First-principles data

Within binary-encounter-Bethe (BEB) theory on G0W0 levels//ωB97X-D3(BJ), gaseous Mo(NtBu)2(OH)2 (name: bis(tert-butylimido)dihydroxomolybdenum) (remark: not checked against measurements) is found to have an electron-impact total ionization cross section (TICS) at 70 eV of 37.0 Å², an electron-impact total ionization cross section (TICS) at 100 eV of 36.2 Å², an electron-impact total ionization cross section (TICS) at 200 eV of 29.1 Å², an electron-impact total ionization cross section (TICS) at 500 eV of 17.2 Å² and an electron-impact total ionization cross section (TICS) at 1000 eV of 10.5 Å².
gaseous LaCl2(OtBu) (name: (tert-butoxo)dichlorolanthanum) was studied in binary-encounter-Bethe (BEB) theory on Hartree-Fock orbitals with an ωB97M-V threshold (remark: not checked against measurements), where its electron-impact total ionization cross section (TICS) at 70 eV equals 22.9 Å², its electron-impact total ionization cross section (TICS) at 100 eV equals 22.3 Å², its electron-impact total ionization cross section (TICS) at 200 eV equals 17.7 Å², its electron-impact total ionization cross section (TICS) at 500 eV equals 10.3 Å² and its electron-impact total ionization cross section (TICS) at 1000 eV equals 6.26 Å².
Within binary-encounter-Bethe (BEB) theory on G0W0 levels//ωB97X-D3(BJ), gaseous RuOBr4 (name: tetrabromooxoruthenium) (remark: not checked against measurements) is found to have an electron-impact total ionization cross section (TICS) at 70 eV of 23.5 Å², an electron-impact total ionization cross section (TICS) at 100 eV of 22.3 Å², an electron-impact total ionization cross section (TICS) at 200 eV of 17.2 Å², an electron-impact total ionization cross section (TICS) at 500 eV of 9.88 Å² and an electron-impact total ionization cross section (TICS) at 1000 eV of 5.94 Å².
gaseous SeCl(NCO) (name: chloro(isocyanato)selenium) was studied in binary-encounter-Bethe (BEB) theory on G0W0 levels//ωB97X-D3(BJ) (remark: not checked against measurements), where its electron-impact total ionization cross section (TICS) at 70 eV equals 11.7 Å², its electron-impact total ionization cross section (TICS) at 100 eV equals 11.4 Å², its electron-impact total ionization cross section (TICS) at 200 eV equals 9.14 Å², its electron-impact total ionization cross section (TICS) at 500 eV equals 5.39 Å² and its electron-impact total ionization cross section (TICS) at 1000 eV equals 3.27 Å².
Within binary-encounter-Bethe (BEB) theory on G0W0 levels//ωB97X-D3(BJ), gaseous dioxane (name: 1,4-dioxane) (remark: not checked against measurements) is found to have an electron-impact total ionization cross section (TICS) at 70 eV of 13.9 Å², an electron-impact total ionization cross section (TICS) at 100 eV of 13.8 Å², an electron-impact total ionization cross section (TICS) at 200 eV of 11.3 Å², an electron-impact total ionization cross section (TICS) at 500 eV of 6.83 Å² and an electron-impact total ionization cross section (TICS) at 1000 eV of 4.18 Å².
Within binary-encounter-Bethe (BEB) theory on G0W0 levels//ωB97X-D3(BJ), gaseous SnMe(CF3) (name: methyl(trifluoromethyl)tin) (remark: not checked against measurements) is found to have an electron-impact total ionization cross section (TICS) at 70 eV of 11.9 Å², an electron-impact total ionization cross section (TICS) at 100 eV of 12.0 Å², an electron-impact total ionization cross section (TICS) at 200 eV of 10.0 Å², an electron-impact total ionization cross section (TICS) at 500 eV of 6.20 Å² and an electron-impact total ionization cross section (TICS) at 1000 eV of 3.84 Å².
Within binary-encounter-Bethe (BEB) theory on G0W0 levels//ωB97X-D3(BJ), gaseous SbMe2(tBu) (name: (tert-butyl)dimethylantimony) (remark: not checked against measurements) is found to have an electron-impact total ionization cross section (TICS) at 70 eV of 23.7 Å², an electron-impact total ionization cross section (TICS) at 100 eV of 22.5 Å², an electron-impact total ionization cross section (TICS) at 200 eV of 17.3 Å², an electron-impact total ionization cross section (TICS) at 500 eV of 9.85 Å² and an electron-impact total ionization cross section (TICS) at 1000 eV of 5.90 Å².
gaseous Ge(OH)(OiPr) (name: hydroxo(isopropoxo)germanium) was studied in binary-encounter-Bethe (BEB) theory on G0W0 levels//ωB97X-D3(BJ) (remark: not checked against measurements), where its electron-impact total ionization cross section (TICS) at 70 eV equals 15.6 Å², its electron-impact total ionization cross section (TICS) at 100 eV equals 15.4 Å², its electron-impact total ionization cross section (TICS) at 200 eV equals 12.3 Å², its electron-impact total ionization cross section (TICS) at 500 eV equals 7.31 Å² and its electron-impact total ionization cross section (TICS) at 1000 eV equals 4.45 Å².